First-principles data

Formula  Symmetry  System  Functional  Remark  Result
clean (111) surface of copper  -  reaction Hhfac → C5HF6O2* + H* (by C-H scission; Hhfac = hexafluoroacetylacetone (enol)), cell footprint 0.88 nm²  optB88-vdW//r²SCAN+rVV10  not checked against measurements  ΔE_r for forming the adsorbed products from the non-interacting reactants 0.17 eV
formation of OsO2(OH)2 from OsO4 and H2 via gas-phase addition  -  -  transition-state theory with Eckart tunneling on r²SCAN-D4//ωB97X-D3(BJ)  not checked against measurements; may be far slower at low pressure  log₁₀ of the rate coefficient in cm³ molecule⁻¹ s⁻¹ at 100 °C in the high-pressure limit -24.7; log₁₀ of the rate coefficient in cm³ molecule⁻¹ s⁻¹ at 200 °C in the high-pressure limit -22.0; log₁₀ of the rate coefficient in cm³ molecule⁻¹ s⁻¹ at 300 °C in the high-pressure limit -20.2; log₁₀ of the rate coefficient in cm³ molecule⁻¹ s⁻¹ at 400 °C in the high-pressure limit -19.0
α-cristobalite SiO2(101) with 4.9 F per nm²  -  ligand transfer F* + Al(CH3)3 → CH3* + AlF(CH3)2, which hands CH3 to a top Si atom (originally bonded to 3 O and 1 F), 1.63 nm² cell  rev-vdW-DF2//r²SCAN+rVV10  r2SCAN+rVV10 missed its lab check on barriers; a higher saddle may lie on the way  activation energy E_a, referenced to the adsorbed state 0.59 eV; energy of the transition state relative to the isolated reactants 0.22 eV; activation energy of the reverse reaction, measured from the adsorbed products 1.53 eV; overall energy barrier, desorption included (largest energy rise from any state to any later state) 0.59 eV
Pca2₁ ZrO2 with La on 6.25% and Ta on 6.25% of the cation sites  -  film orientation (001), biaxial strain -2%, alloy model: one Zr28La2Ta2O64 SQS, domain state: single, tensor axes: 1 = long axis, 3 = P direction from the fluorite reference  r²SCAN+rVV10  not checked against measurements  piezoelectric tensor component e33 -1.29 C/m2; piezoelectric tensor component e31 -0.98 C/m2; piezoelectric tensor component e32 -1.81 C/m2; piezoelectric tensor component e15 -0.04 C/m2; piezoelectric tensor component e24 0.97 C/m2
entrance-channel complex of the gas-phase VOCl3 + Al(CH3)3 → VO(CH3)Cl2 + Al(CH3)2Cl exchange reaction  -  singlet spin state  ωB97X-D3(BJ)  -  entropy minus the summed entropies of the isolated reactants, all at 1 bar and 298 K -191.1 J/(mol K); d(V–Al) of the additional bond between the reactants 2.75 Å; Mayer bond order of the extra vanadium–aluminum bond connecting the two reactant fragments 0.14; d(O–Al) of the additional bond between the reactants 1.88 Å; Mayer bond order of the extra oxygen–aluminum bond connecting the two reactant fragments 0.57; total Hirshfeld charge of the reactant 1 fragment -0.21 e
gas-phase reaction Ti(iBu)4 → TiH(iBu)3 + Me2C=CH2  -  -  r²SCAN-D4//PBE0-D3(BJ)  not checked against measurements  heat of reaction at 298 K (ΔH, negative if exothermic) 120.7 kJ/mol
a-SiCN:H with 21 at.% H (modeled as Si46N32C26H28)  -  one HCl molecule, min.-energy site, 1 cell, d(center–nearest atom) = 2.26 Å in pristine glass, min. contact d(H···C) = 1.90 Å  r²SCAN+rVV10  not checked against measurements; the glass is a bond-switching model; for the intact gas, which may also react with the glass  energy of solution from the gas phase (negative if energetically favourable) 0.01 eV; zero-point energy (ZPE) contribution to the energy of solution 0.05 eV
gaseous Nb(NMe2)5  -  name: pentakis(dimethylamido)niobium  binary-encounter-Bethe (BEB) theory on Hartree-Fock orbitals with an ωB97M-V threshold  not checked against measurements; Hartree-Fock's electronic state may differ from DFT's  total cross section for ionization by electron impact at 50 eV 41.4 Å²; total cross section for ionization by electron impact at 70 eV 44.1 Å²; total cross section for ionization by electron impact at 100 eV 43.2 Å²; total cross section for ionization by electron impact at 200 eV 34.4 Å²; total cross section for ionization by electron impact at 500 eV 20.3 Å²; total cross section for ionization by electron impact at 1000 eV 12.3 Å²
bare CoSi2(111) slab whose topmost trilayer is Si–Co–Si  -  surface Si atom (bonded to 4 Co and 3 Si, and to W of the adsorbate; 1.6 Å below the adsorbate-free surface's top heavy atom) beside reacted WCl5 (split into Cl2W (on Co and Si), 2 × Cl (on Si) and Cl (on Co and Si)), at a coverage of 0.91/nm²  r²SCAN on r²SCAN+rVV10 geometries  other products may be lower  ground-state Bader charge of Si 0.50 e; Q_Bader of Si (final state, incl. core-hole charge) -0.51 e
β-Ga2O3  C2/m  interstitial Mn, in the growth that favours it most, with chemical potentials relative to the elements of -0.87 eV for Mn  r²SCAN with HSE06 band edges  a lower state may be missing; not checked against measurements  formation energy at the VBM for charge state +2 -3.38 eV; formation energy at the VBM for charge state +1 0.26 eV; defect formation energy E^f for a mid-gap Fermi level 0.82 eV
clean m-HfO2(-111)  -  etch step COF2(g) → COF (on 1 Hf and 1 O) + F (on 1 Hf) (COF2 breaking its C-F bond), simulation cell with a 1.31 nm² cross-section parallel to the surface  r²SCAN+rVV10  not checked against measurements  E_ads before reaction (negative = bound) -0.85 eV; reaction energy relative to the separated reactants -3.14 eV
gas-phase dissociation SeMe(NHMe)⁻ (in loosely held pieces) → Se(NHMe) + CH3⁻  -  -  ωB97M-V//ωB97X-D3(BJ)  not checked against measurements; the ion is at best metastable  dissociation energy at 0 K 2.15 eV
gas-phase dissociation Cu(PMe3) → Cu + PMe3  -  -  r²SCAN-D4//ωB97X-D3(BJ)  not checked against measurements  bond dissociation energy at 0 K 1.18 eV
zinc blende GaN with Si on 12.5% of the cation sites and compensating vacancies on 4.17% of the cation sites  -  stress-free, one quasi-random Ga40Si6N48 cell  DFT-r2SCAN  not checked against measurements  energy relative to the wurtzite phase 14.5 meV per formula unit
H interstitial in amorphous In-Ga-O (In:Ga = 2:1)  -  -1 charge state, OH with O bonded to In×2 (2.12/2.14 Å), d(H···O) = 1.66 Å to the next O  DFT-r2SCAN  a learned potential made the glass; this method's wavenumbers just missed their lab check  harmonic wavenumber of the O–H stretching mode 3032 cm⁻¹; O-H bond length 1.000 Å; Bader charge of H 0.63 e
ClF3 on Ru(0001) precovered with 0.25 ML O in hcp sites, (2×2) cell  -  molecular adsorption, coverage 0.99 nm⁻²  r²SCAN+rVV10  not checked against measurements; partly dissociated, with a bond stretched by over 18%; at best metastable, as a reacted form is lower in r2SCAN+rVV10  E_ad (negative values indicate attraction to the surface) -1.16 eV